DFT results

compound & symmetry & system & functional & remark & result \\
\hline
Nb2V3Al & R-3m, no. 166 & W on the vanadium site (W_V), 1 in every 12 substituted & PBEsol & - & average DOS within approximately ±0.4 eV of the Fermi level 1.013 states/eV per atom \\
CaTi4O8 & R-3m, no. 166 & N on the O site (N_O) (site 2 of 2), with 12.5% nitrogen & PBEsol & - & average DOS within approximately ±0.4 eV of the Fermi level 0.423 states/eV per atom \\
Sc3Hf5N8 & R-3m, no. 166 & neutral Sc antisite on the Hf site (Sc_Hf) (site 2 of 3), 32 atoms/cell & r2SCAN+SOC & - & average DOS within approximately ±0.4 eV of the Fermi level 0.235 states/eV per atom \\
Au3Ag2In & P-6m2 & neutral In-on-Ag antisite, 24-atom cell & PBEsol+D3(BJ) & - & average DOS within approximately ±0.4 eV of the Fermi level 0.292 states/eV per atom \\
Ba2SrAu6 & P-31m, no. 162 & neutral Sr antisite on the Ba site (Sr_Ba), 27 atoms/cell & LDA & doubtful: the average over energy may be far from the value at the Fermi level itself, and can even change the other way & average DOS within approximately ±0.4 eV of the Fermi level 0.338 states/eV per atom \\
Mg3Y3RhAgAu & P-6 & - & LDA & - & average DOS within approximately ±0.4 eV of the Fermi level 0.763 states/eV per atom \\
SrCa2Zn8Ga & R-3m, no. 166 & - & PBEsol & - & average DOS within approximately ±0.4 eV of the Fermi level 0.418 states/eV per atom; Γ-point frequency of the computational cell's topmost phonon branch 207.6 1/cm; E_mix (ref. SrCa2Zn9 and SrCa2Ga9, both R-3m) -13.43 meV atom⁻¹ \\
Sn3Si2 & Imma & - & r2SCAN+rVV10 & - & average DOS within approximately ±0.4 eV of the Fermi level 0.087 states/eV per atom \\
β-Ti3Au & Pm-3n & Zn substituting for Ti, 1 in 24 & PBEsol & doubtful: the average over energy may be far from the value at the Fermi level itself, and can even change the other way & average DOS within approximately ±0.4 eV of the Fermi level 1.083 states/eV per atom \\
Hf2Pt3Se5Te5 & P1 & neutral Te vacancy (site 2 of 5), 30-atom cell & r2SCAN+D3(BJ) & - & average DOS within approximately ±0.4 eV of the Fermi level 0.180 states/eV per atom \\
LuCuSi & P63/mmc, no. 194 & Ca on the Lu site (Ca_Lu), 1 in every 8 substituted & HSE06 & - & average DOS within approximately ±0.4 eV of the Fermi level 0.169 states/eV per atom \\
ordered HfTaS0.5Se3.5 & P3m1, no. 156 & neutral vacancy on the Se sublattice (V_Se) (site 4 of 7), 36 atoms/cell & rev-vdW-DF2 & doubtful: the cell's symmetry or starting geometry may have kept it from a lower structure & average DOS within approximately ±0.4 eV of the Fermi level 0.501 states/eV per atom \\
Sr2AuBi & P4/mmm & neutral Au interstitial, 32-atom cell & rev-vdW-DF2 & - & average DOS within approximately ±0.4 eV of the Fermi level 0.338 states/eV per atom \\
CuPd7Ag10 & P1, no. 1 & two widely spaced dopants & rVV10 & - & average DOS within approximately ±0.4 eV of the Fermi level 0.403 states/eV per atom \\
CoAu2Ga2 & P3m1 & - & PBEsol & - & average DOS within approximately ±0.4 eV of the Fermi level 0.683 states/eV per atom; spin polarization near EF -34.15 %; largest local magnetic moment (spin contribution) 0.791 Bohr magnetons \\
Mg3Y3CuGe2 & P-62m, no. 189 & neutral vacancy on the Y sublattice (V_Y), 27 atoms/cell & HSE06 & - & average DOS within approximately ±0.4 eV of the Fermi level 0.267 states/eV per atom \\